First-principles data

crystal, symmetry, theory, mean Cr-site bond distance (CN = 3) [Å]
CrMo3N2, "C2/m, no. 12", LDA, 1.969
Ta4Cr2N3, "C2/m, no. 12", PBEsol, 2.007